Calculated properties

| Formula | Symmetry | Theory | Bulk modulus [GPa] |
|---|---|---|---|
| La3Cu2Sn2 | Immm | GGA-PBEsol | 61 |
| tetragonal Sc2ZrZn intermetallic | P4/mmm | GGA-PBEsol | 78 |
| orthorhombic La2CdZnSbPO2 | I212121 | MACE-MPA-0 (machine-learned potential) | 72 |
| monoclinic Y2C3N6 | C2/m | GGA-PBEsol | 109 |